metallic rhodium (Fm-3m), Co solute atom at the (111) surface, surface: vicinal (332) (unreconstructed), step: B (close-packed, triangular microfacet), terrace width: 12.3 Å, coverage: 1 Co/8.0 Å of step, configuration: step-attached adatom; RPBE on rescaled PBEsol geometries; magnetic moment of Co: 2.1 μB
copper (Fm-3m), substitutional-interstitial Co-H pair (Co on the Cu site), 108-site supercell, pair separation 1.63 Å, 3 common host neighbors, H coordinated by 3 Cu; r2SCAN (remark: the functionals find different magnetic states; a lower filling of the d orbitals may be missing); magnetic moment of Co: 1.77 μB; magnetic moment of H: 0.00 μB
purple gold (Fm-3m), vacancy-mediated migration of Co, on the Al sublattice, in a pair with one Al vacancy; optB86b-vdW on r2SCAN geometries; magnetic moment of Co (at the transition state): 0 μB